Simulation summary

Li2CoO3 (space group Cmc21) was studied in r2SCAN+U, where its maximum local magnetic moment equals 2.91 Bohr magnetons, its magnetization equals 0.00 T and its energy of the lowest non-ferromagnetic order relative to the ferromagnetic state equals -195.7 meV per magnetic atom.

Y2CoTiO6 (space group P21/c) was studied in r2SCAN+U, where its total magnetic moment per atom equals 0.0 μB per atom.